We ran r2SCAN meta-GGA on a-SiOₓ, x = 1.5, with a single Li interstitial (charge state +1, averaged over the lowest-energy site in each cell) (remark: the glass is a bond-switching model) and found that its net magnetic moment (spin) is 0 μ_B.

When V_O + N near the interface of a-Al₂O₃ on a-InGaZnO₄ (in the amorphous Al₂O₃, 2.0 Å away from interface 1) is calculated with HSE06 hybrid DFT (remark: one site in one model), the integrated spin density in charge state -1 is 0.00 μ_B, the nearest-neighbor distance of the N atom, to Al, charge state -1 is 1.821 Å and the intrinsic atomic orbital charge, N atom, q = -1 is -1.10 e.

When V_O with NH added, near the amorphous HfO₂/amorphous InGa₃Zn₂O₈ interface (in the amorphous InGa₃Zn₂O₈, 0.7 Å away from interface 1) is calculated with HSE06 hybrid DFT (remark: one site in one model; the passivant doesn't stay bonded at the defect), the integrated spin density in charge state +3 is 1 μ_B and the highest Hirshfeld atomic spin density, on N, q = +3 is 0.63 μ_B.

We ran HSE06 hybrid DFT on substitutional Mo on the W site in freestanding 2H-WS₂ monolayer (remark: such sites, shapes and spins missed their lab check) and found that its total magnetic moment (spin only) in charge state 0 is 0.0 μ_B, its nearest-neighbor Mo–S distance in charge state 0 is 2.40 Å and its atomic charge of Mo by Bader partitioning, total charge 0 is 1.27 e.